Computed values

compound; symmetry; system; method; calculated E_gap [eV]
cubic ZnN; F-43m; constrained to the CoN lattice; SCAN; 0.00
ScPd2Ga2; P-3m1; -; DFT-HSE06; 0.00
Pt3Se4S2; C2/m; -; HSE06+D3(BJ); 0.40
tetragonal Al2Ir2La; I4/mmm; constrained to the LaIr2Ga2 lattice; HISS+SOC; 0.00
Ga2Al4N3As3; Pmm2; -; DFT-r2SCAN; 0.00
LiIrS2; P-3m1; -; HSE12; 2.54
tetragonal PtLa2CaO; P4/mmm; -; DFT-PBEsol; 0.00
Ta3In; Pm-3n; -; SCAN+rVV10; 0.00